Computed values

At the LAK on r2SCAN geometries level, an In atom (neighbours O at 2.10, 2.14, 2.19 and 2.37 Å; nearest metal In at 3.06 Å; 2.04 Å from the defect) with the most spin in its sphere at an O vacancy (charge +1; the missing O was bonded to 3 In; nearest metals In at 2.0 Å, In at 2.3 Å, In at 2.4 Å, Ga at 3.3 Å and Ga at 3.7 Å) in amorphous InGaZnO4 of low density (4.75 g/cm³) (remark: a learned potential made the glass; this form is never the stable one in HSE06) shows a s-orbital spin population in the atom's PAW sphere of 0.129 electrons, a p component of the local spin magnetization in the PAW sphere of 0.065 electrons and a nd↑ − nd↓ in the atom's PAW sphere of 0.002 electrons.
At the HSE06 on r2SCAN geometries level, an O atom (neighbours Ga at 1.88 Å (which has 4 O), Ga at 1.91 Å (4 O), In at 2.13 Å (4 O); 3.24 Å from the defect) at an O vacancy (charge +1; the missing O was bonded to 3 In and 1 Ga; nearest metals In at 1.6 Å, Ga at 2.0 Å, In at 2.5 Å, In at 2.7 Å and Zn at 3.3 Å) in amorphous indium gallium zinc oxide with an atomic ratio of In:Ga:Zn = 3:2:1 (remark: a learned potential made the glass; it may ionize in a larger cell; this form is never the stable one in HSE06) shows a s-orbital spin population in the atom's PAW sphere of 0.007 electrons and a p component of the local spin magnetization in the PAW sphere of 0.017 electrons.
At the HSE06 on r2SCAN geometries level, an O atom (neighbours Ga at 2.02 Å (which has 5 O), In at 2.07 Å (4 O), In at 2.11 Å (5 O); 2.94 Å from the defect) at an O vacancy (charge +1; the missing O was bonded to 4 In; nearest metals In at 2.1 Å, In at 2.2 Å, In at 2.4 Å, In at 2.5 Å and Ga at 3.4 Å) in non-crystalline In-Ga oxide of metal composition In:Ga = 2:1 (remark: a learned potential made the glass; it may ionize in a larger cell; this form is never the stable one in HSE06) shows a s-orbital spin population in the atom's PAW sphere of 0.007 electrons and a p component of the local spin magnetization in the PAW sphere of 0.061 electrons.
According to LAK on r2SCAN geometries, a Ga atom (neighbours O at 1.84, 1.88, 1.89, 2.00 and 2.24 Å; nearest metal Ga at 2.92 Å; 2.05 Å from the defect) at an O vacancy (charge +1; the missing O was bonded to 2 In and 2 Ga; nearest metals Ga at 2.1 Å, In at 2.2 Å, In at 2.2 Å, Ga at 2.6 Å and Ga at 3.1 Å) in non-crystalline In-Ga oxide of metal composition In:Ga = 1:5 (remark: a learned potential made the glass; this form is never the stable one in HSE06) has a s-orbital spin population in the atom's PAW sphere of 0.004 electrons, a p component of the local spin magnetization in the PAW sphere of 0.003 electrons and a nd↑ − nd↓ in the atom's PAW sphere of 0.007 electrons.
At the LAK on r2SCAN geometries level, a Ga atom (neighbours O at 1.83, 1.85, 1.86 and 1.88 Å; nearest metal Ga at 2.94 Å; 3.86 Å from the defect) at an O vacancy holding two H (charge +1; as one H on metal and a hydroxyl; the missing O was bonded to 3 Ga; nearest metals Ga at 1.9 Å, Ga at 1.9 Å, Ga at 2.5 Å, Ga at 3.3 Å and Ga at 3.5 Å) in Ga2O3 (amorphous) (remark: a learned potential made the glass; this form is never the stable one in HSE06) shows a s-orbital spin population in the atom's PAW sphere of 0.005 electrons, a p component of the local spin magnetization in the PAW sphere of 0.004 electrons and a nd↑ − nd↓ in the atom's PAW sphere of 0.001 electrons.
At the HSE06 on r2SCAN geometries level, an O atom (neighbours Ga at 1.83 Å (which has 4 O), Zn at 1.93 Å (4 O), Zn at 1.96 Å (4 O); 2.37 Å from the defect) at interstitial H (charge 0; as H on metal; nearest metals Zn at 1.8 Å, Ga at 1.9 Å, Ga at 2.8 Å, Ga at 2.8 Å and Zn at 3.1 Å) in amorphous indium gallium zinc oxide with an atomic ratio of In:Ga:Zn = 1:3:2 (remark: a learned potential made the glass; this form is never the stable one in HSE06) shows a s-orbital spin population in the atom's PAW sphere of 0.004 electrons and a p component of the local spin magnetization in the PAW sphere of 0.199 electrons.
According to r2SCAN meta-GGA, a Zn atom (neighbours O at 1.93, 1.94, 2.00 and 2.29 Å; nearest metal Zn at 2.91 Å; 1.99 Å from the defect) at an O vacancy (charge +1; the missing O was bonded to 1 Ga and 3 Zn; nearest metals Ga at 1.6 Å, Zn at 2.0 Å, Zn at 2.2 Å, Zn at 2.3 Å and Zn at 3.2 Å) in non-crystalline Ga-Zn oxide of metal composition Ga:Zn = 1:2 (remark: a learned potential made the glass; this form is never the stable one in HSE06) has a s-orbital spin population in the atom's PAW sphere of 0.006 electrons, a p component of the local spin magnetization in the PAW sphere of 0.011 electrons and a nd↑ − nd↓ in the atom's PAW sphere of 0.011 electrons.
At the HSE06 on r2SCAN geometries level, an O atom (neighbours Ga at 1.85 Å (which has 3 O), In at 2.14 Å (5 O), In at 2.19 Å (6 O); 3.09 Å from the defect) at an O vacancy (charge +1; the missing O was bonded to 3 Ga; nearest metals Ga at 1.6 Å, Ga at 1.8 Å, Ga at 2.4 Å, Ga at 3.6 Å and Ga at 3.7 Å) in amorphous In-Ga-Zn oxide (In:Ga:Zn = 1:4:1) (remark: a learned potential made the glass; this form is never the stable one in HSE06) shows a s-orbital spin population in the atom's PAW sphere of 0.005 electrons and a p component of the local spin magnetization in the PAW sphere of 0.056 electrons.